With LDA on r2SCAN geometries, we obtain for the coherent (111) twin boundary in cubic copper (Fm-3m) (remark: not checked against measurements) a fault energy per unit area of 23.8 mJ/m².
With rev-vdW-DF2, we obtain for CH<sub>3</sub>N(CH<sub>3</sub>)CH<sub>2</sub>CHNCH<sub>3</sub> on Si-terminated CoSi<sub>2</sub>(111) a ΔZPVE on adsorption of 0.08 eV, a sum of net atomic Bader charges over the adsorbate of -1.00 e, a ΔΦ (after minus before adsorption) at one adsorbate per 1.12 nm² of -1.38 eV and a harmonic ν<sub>max</sub> of the adsorbate of 3056 cm-1.
Calculations on an interstitial H2 molecule in amorphous In-Ga oxide (In:Ga = 1:1) (mean over sites beside voids, Fermi level at the conduction band minimum, against H2 gas) with DFT-HSE06 (remark: a learned potential made the glass; not checked against measurements) yield an energy of formation at charge 0 with H<sub>2</sub> remaining intact of 0.29 eV.
With r2SCAN+rVV10, we obtain for wurtzite AlN with Mg on 18.8% of the cation sites and compensating vacancies on 6.25% of the N sites (stress-free, one quasi-random Al39Mg9N45 cell, single domain) a frozen-ion piezoelectric stress coefficient e33 of -0.24 C/m2, an internal-strain contribution to the piezoelectric constant e33 of 2.16 C/m2 and an unrelaxed-ion elastic constant C33 of 383 GPa.
Calculations on RuF₄(a) → RuF₃(a) + F(a) on the Ru(0001) facet with harmonic transition-state theory on RPBE//rev-vdW-DF2 yield a log10 k<sub>f</sub>(200 °C) in s⁻¹ of 12.4, a log10 k<sub>f</sub>(300 °C) in s⁻¹ of 12.4, a log10 k<sub>f</sub>(400 °C) in s⁻¹ of 12.5 and a base-10 logarithm of the per-site reverse rate constant in s⁻¹ at 300 °C and unit coverages of 6.6.
With optB88-vdW//rev-vdW-DF2, we obtain for cyclo[CCHCHCHCH](ads) on Mo(111) (remark: the same calculation in rev-vdW-DF2 missed its lab check) a formation energy with CH<sub>4</sub>(g) and H<sub>2</sub>(g) as reference states of 4.19 eV.
Calculations on gaseous La(SH) (name: (sulfanyl)lanthanum) with ωB97M-V without VV10//ωB97X-D3(BJ) (remark: not checked against measurements; spin-contaminated) yield an electronic contribution to the mean static polarizability of 29.4 Å^3.
With HSE06 on r2SCAN geometries, we obtain for an O vacancy (charge +1; the missing O was bonded to 2 Ga and 1 Zn; nearest metals Ga at 1.8 Å, Zn at 2.4 Å, Ga at 3.0 Å, Ga at 3.1 Å and Ga at 3.2 Å) in non-crystalline Ga-Zn oxide of metal composition Ga:Zn = 2:1 (remark: not checked against measurements; a learned potential made the glass; this form is never the stable one in HSE06) an rms width of the whole ESR spectrum from In, Ga and H hyperfine coupling of 137.9 mT, an RMS field spread σ<sub>B</sub> of the whole In, Ga and H EPR hyperfine pattern about its center of gravity (largest single-nucleus contribution excluded) of 2.9 mT and an unpaired-spin participation ratio relative to the cell size (about 170 atoms) of 0.018.
With r2SCAN-D4//ωB97X-D3(BJ), we obtain for the product complex of the gas-phase abstraction VCl4 + H → VCl3 + HCl (triplet) (remark: not checked against measurements) an enthalpy change from the free reactants at 298 K of -158.1 kJ/mol.
With r2SCAN on HSE06 geometries, we obtain for interstitial carbon in diamond (carbon) (charge -1, spin 1/2, about C2v symmetry, nucleus: C with 4 C at 1.52 to 1.55 Å, 2.45 Å from the atom with the most spin, mean of 2 alike) a spin density integrated over the atom's Voronoi cell of 0.004 electrons.
With B2GP-PLYP-D3(BJ)//ωB97X-D3(BJ), we obtain for gaseous Ga(Me-amd) (name: (N,N'-dimethylacetamidinato)gallium) (remark: not checked against measurements; the ion is at best metastable; a dipole-bound anion wouldn't show in this basis) an AEA (anion rearranges) of -0.24 eV.
Calculations on an O atom (bonded to 3 Ga; 2.61 Å from the defect) at an O vacancy holding one H (charge -1; as H on metal; the missing O was bonded to 3 Ga; nearest metals Ga at 1.1 Å, Ga at 1.6 Å, Ga at 2.5 Å, Ga at 3.1 Å and Ga at 3.4 Å) in Ga<sub>2</sub>O<sub>3</sub> with an amorphous structure with DFT-r2SCAN (remark: not checked against measurements; a learned potential made the glass; metals trap two of the electrons, and in HSE06 such forms are almost never as stable as charge +1; without the cell's charged background, about 0.2 eV higher per unit of positive charge; with the core hole its sign may differ) yield a ΔE<sub>B</sub>(O 1s, initial state) with respect to the pristine-film O average of -0.11 eV and an initial-state O 1s core-level binding energy shift relative to the same atom in the defect-free structure of 0.02 eV.
Calculations on a C atom (in C8H8O2Ru; bonded to O and Ru; one of 2 alike) of the adsorbed product of the step Ru(chd)(CO)3 → Ru(chd)(CO)2* + CO (chd = 1,3-cyclohexadiene) on hydroxylated α-Al2O3(0001), with 15.3 bridging OH per nm² (coverage 0.73 per nm²) with r2SCAN on r2SCAN+rVV10 geometries (remark: the product may have lower forms) yield a net Bader charge of the carbon atom in the ground state of 0.91 e, a q<sub>Bader</sub>(C) with the core hole (hole charge included) of 0.35 e and an increase in the adsorbate's Bader electron population with the core hole (an overestimate of the charge transfer) of 0.14.
Calculations on the reaction Al(N(CH3)2)2(Cp)* → Al(N(CH3)2)(Cp)* + N(CH3)2* on Al-terminated RuAl(100) with harmonic transition-state theory on RPBE//rev-vdW-DF2 yield a log10 k<sub>f</sub>(200 °C) in s⁻¹ of 6.2, a log10 k<sub>f</sub>(300 °C) in s⁻¹ of 7.5, a log10 k<sub>f</sub>(400 °C) in s⁻¹ of 8.4, a base-10 logarithm of the per-site reverse rate constant in s⁻¹ at 300 °C and unit coverages of 7.1 and a log10 of the reactive sticking coefficient at 300 °C of -5.3.
Calculations on atomic Cl adsorbed on fluorinated rutile GeO2(110), with 5.6 terminal F and 5.6 bridging F per nm² (adsorbate surface density 0.93 × 10¹⁸ m⁻²) with r2SCAN+rVV10 yield a slab deformation energy of 0.00 eV, an adsorbate-slab interaction energy, excluding deformation energies of -0.20 eV, a non-local van der Waals contribution to the adsorption energy of -0.10 eV and a ΔZPVE upon adsorption of 0.01 eV.
Calculations on the surface reaction C4(star, ad) → CCC(ad) + C(ad) on the Al-terminated Al<sub>3</sub>Ti(110) slab (star-C4: three bare carbon atoms around a fourth) with r2SCAN+rVV10//rev-vdW-DF2 (remark: not checked against measurements) yield a ΔE of reaction with adsorbates at infinite separation of -1.28 eV.